| crystal | symmetry | case | theory | remark | adsorption energy ΔE_ads of H2 dissociated into neighboring fragments, calculated with r2SCAN [eV] |
|---|---|---|---|---|---|
| TbMgGa | P-62m, #189 | (10-10) facet | r2SCAN meta-GGA | on the TbMgGa side of (10−10), next to Ga, Mg and Tb | -1.68 |
| Nb3WMo | C2/m, #12 | (20-1) facet | r2SCAN meta-GGA | on (20−1), next to Mo, Nb and W | -2.00 |
| Zr2AlGe | P2_1/m, #11 | (012) facet | r2SCAN meta-GGA | on (012), next to Al and Zr | -1.67 |
| zincblende AlP | - | (110) facet | r2SCAN meta-GGA | on (110), next to Al and P | -0.45 |
| TiCr2AlC2 | P63/mmc | (10-10) surface | r2SCAN meta-GGA | on (10−10), next to Al and Cr | -0.80 |
| Y3Ni6Al2 | Im-3m, #229 | (110) facet | r2SCAN meta-GGA | on the YNiAl side of (110), next to Ni and Y | -1.67 |
| CsScW2O8 | P-3m1 | (0001) surface | r2SCAN meta-GGA | on (0001), next to O and W | 1.16 |
| MgZr2 | R-3m, #166 | (0001) facet | r2SCAN meta-GGA | on the Zr side of (0001), next to Zr | -2.19 |
| ZrBeSi | P6_3/mmc, #194 | (10-12) facet | r2SCAN meta-GGA | on (10−12), next to Be and Zr | -2.58 |
| A15 Ta3Au | - | (111) facet | r2SCAN meta-GGA | on (111), nearest to Au | -0.51 |
| Y3InN2 | P6_3/mmc, #194 | (0001) facet | r2SCAN meta-GGA | on the Y side of (0001), next to Y | -2.43 |
| Ca3ZnO | Pm-3m, #221 | (100) facet | r2SCAN meta-GGA | on the Ca2O side of (100), nearest to Ca and Zn | -1.21 |
| La9Al3N2 | P-3m1, #164 | (0001) facet | r2SCAN meta-GGA | on (0001), next to Al and La | -1.57 |
| MoMn2B4 | Immm, #71 | (112) facet | r2SCAN meta-GGA | on (112), next to B, Mn and Mo | -0.62 |